First-principles data

compound  space group  case  method  remark  result
B2 CaPd  -  Ca vacancy migration, path: the easiest  r2SCAN on a learned potential's paths  -  migration energy 0.46 eV
orthorhombic Sr2TaN3  Cmc2_1  La-on-Sr substitution, in the growth that favours it most  r2SCAN with HSE06 band edges  further charges may be stable  ΔEf(q = +1) with the Fermi energy at the VBM -2.32 eV
CuGaTe0.75S1.25  I-42d  random alloy  r2SCAN+rVV10  -  formation energy -0.51 eV atom⁻¹
zinc-blende indium monophosphide  -  Hf diffusing interstitially, q = +2  RPA+ on r2SCAN's orbitals  -  activation energy for 3D migration 1.27 eV